Simulation summary

La2RhPt3Si4 (space group P-4m2)
functional: r2SCAN meta-GGA
second-order elastic constant C11: 243 GPa
second-order elastic constant C12: 83.3 GPa
second-order elastic constant C13: 123 GPa
second-order elastic constant C33: 223 GPa
second-order elastic constant C44: 87.2 GPa
second-order elastic constant C66: 35.0 GPa